{"formula": "hydroxylated bixbyite Y₂O₃(111) surface with 3.1 bridging OH groups per nm²", "case": "surface Y atom (bonded to 5 O, and to O of the adsorbate; 1.5 Å below the adsorbate-free surface's top heavy atom) beside reacted acetylacetone (enol) (split into C5H7O2 (on Y) and H (on O)), surface coverage 0.52 nm⁻²", "xc": "r2SCAN ΔSCF on r2SCAN+rVV10 geometries", "remark": "its lab check passed, but had no case like this; its calibration, in a metal, may not carry over; other products may be lower; less sure for a transition metal in a compound", "Y 3d5/2 binding energy (referenced to the vacuum level of the adsorbate-free surface, calibrated to one measured line) [eV]": 160.33}